First-principles data

GGA-PBEsol run on α-cristobalite SiO2(101) with 4.9 single silanols per nm², band of the O-H stretch of weakly hydrogen-bonded OH bonded to Si (the higher in wavenumber of 2 such; 2 modes per cell) at the reacting site before the step O-SiMe3* + AlMe3 → O-AlMe2* + SiMe4 (earlier: SiMe3(NMe2) binds at O-H and loses NMe2 as HNMe2), 1.6 nm² cell finished: d_avg of the bonds involved in the stretching mode = 0.980 Å